perovskite KMgF3 (Pm-3m) by HSEsol -> calculated electronic band gap 9.39 eV
InBN2 (P3m1) by HSE06 hybrid DFT -> calculated electronic band gap 1.93 eV
calcite-type CdCO3, (10-10)-plane biaxial strain: +1.5% by HSE06@PBE -> calculated electronic band gap 4.48 eV
ZrSiC2 (R3m), (0001)-plane biaxial strain: +1.5% by GLLB-SC -> calculated electronic band gap 2.18 eV